## O-vacancy defect near the interface between Al2O3 and GaN(0001), interface 1 between GaN (Ga face, (0001)) and amorphous Al2O3, 1.1 Å into the Al2O3
HISS results
remark: one site in one model; shallow levels aren't counted; includes a wider rearrangement of the stack; a lower structure may be missing
stable charge state at the VBM of GaN: 2 e
q(E_F = E_CBM), GaN: 0.00 e